Computed values

r²SCAN predicts that a-Si₀.₆₁Al₀.₂₇B₀.₁₂OxNy (N/(N+O) = 0.14) (remark: a learned potential made the glass) has a low-frequency dielectric constant of 4.962. r²SCAN gives amorphous In50Sn25Zn19W6 oxide (remark: a learned potential made the glass) a low-frequency dielectric constant of 16.769. r²SCAN gives amorphous Ta70Nb18Bi12 oxide (remark: a learned potential made the glass) a low-frequency dielectric constant of 21.163. r2SCAN+rVV10 gives a-Ge₈Se₆₅Te₂₇ (remark: a learned potential made the glass) an ε_s of 17.6.